Computed values

| Crystal | Space group | Case | Method | Remark | Result |
|---|---|---|---|---|---|
| orthorhombic Hf0.5Zr0.5O2 MIM structure (W(001) electrodes, O excess of 6.0 atoms/nm²) | - | O atom (bonded to 2 Hf at 2.12 to 2.23 Å and 2 Zr at 2.20 to 2.33 Å; 3.2 Å from the defect's centre; 4.0 Å into the orthorhombic Hf0.5Zr0.5O2 from the electrode's outer plane that the polarization points towards) at interstitial O (1.9 Å into the orthorhombic Hf0.5Zr0.5O2 from the electrode's outer plane that the polarization points towards) in a stack | r2SCAN ΔSCF | atoms' shifts narrowly missed their lab check; one small model of the interface; the stack has a lower, rebuilt form; includes a wider rearrangement of the stack; the oxide's binding energies are probably too high | Fermi-level-referenced O 1s binding energy (calibrated with one measured line) 530.64 eV |
| C diffusion in bulk Ru | - | - | DFT-r2SCAN | this method missed its lab check | ΔE_sub of C relative to the most stable C state there 1.90 eV; energy of interstitial C above the most favourable C configuration there 0.00 eV |
| HCOOH on Ir(211) with 1.6 preadsorbed MeCp ligands per nm² | - | surface cell area 1.82 nm² | RPBE//rev-vdW-DF2 | the same calculation in rev-vdW-DF2 missed its lab check on clean surfaces; the clean surface's cell may differ in width | change in E_ads with respect to the pristine surface (positive = less strongly bound) 0.15 eV |
| amorphous In-Ga-Zn oxide (In:Ga:Zn = 1:3:2) | - | O atom (bonded to 2 Ga and 1 Zn; 3.99 Å from the defect) at interstitial H (charge -1; as H on metal; nearest metals Zn at 1.6 Å, Ga at 1.9 Å, Ga at 2.7 Å, Zn at 2.7 Å and Zn at 3.6 Å) | HSE06 on r2SCAN geometries | such values missed their lab check; a learned potential made the glass; usually not the lowest form at this charge | ¹⁷O quadrupole coupling constant (C_Q) 5.88 MHz |
| 3C-SiC | F-43m | Be on Si's site, 3C polytype, charge 0, spin 1, about C2v symmetry, nucleus: Si with 4 C at 1.87 to 1.90 Å, 1.87 Å from the atom with the most spin, mean of 2 alike | DFT-HSE06 | the isotropic part lacks core polarization | ²⁹Si HFC Axx (principal value of smallest magnitude) 9.78 MHz; intermediate-magnitude principal value of the ²⁹Si hyperfine tensor 11.7 MHz; largest-magnitude principal value of the ²⁹Si hyperfine tensor 12.4 MHz |
| TiN | Fm-3m | (100) cleavage through a layer of substitutional Si on Ti sites, Si at 2.79 atoms per nm² = 1 per 4 primitive cells of the plane, no net charge, fracture between atomic planes spaced 2.12 Å, Ti+N-terminated on both sides | RPBE on rescaled r2SCAN geometries | not checked against measurements | segregation energy per Si atom from the bulk to the relaxed fracture surface (negative for an embrittler) 0.13 eV; relative change in relaxed work of separation with respect to the pure crystal 2.7 %; relaxed work of separation W_sep (both surfaces combined) 2.10 J/m² |
| bare monoclinic HfO2(-111) | - | ligand transfer O* + BBr3 → O-BBr2* + Br*, which hands Br to a top Hf atom (originally bonded to 6 O), 1.31 nm² cell | r2SCAN+rVV10 | not checked against measurements; a higher saddle may lie on the way; the saddle covers only part of the step | transition-state energy relative to the final state, ETS − EFS 0.26 eV |
| bulk CdTe (F-43m) in which 6.25% of the cadmium sites are occupied by copper (impurity density 9.0×10²⁰ cm⁻³) | - | neutral dopants in a periodic supercell, lattice constants fixed at the undoped r2SCAN+rVV10 values, without SOC | HSE06 on r2SCAN geometries | not checked against measurements | VBM energy of the doped crystal relative to the pristine VBM, after alignment at the host cores 0.158 eV; band-unfolding weight of the VBM state 89 %; fraction of the valence band edge state on copper 8.4 %; host-core-aligned shift of the conduction band minimum (CBM) with doping 0.041 eV; Bloch spectral weight of the CB edge 100 %; Cu character at the bottom of the conduction band 1.8 % |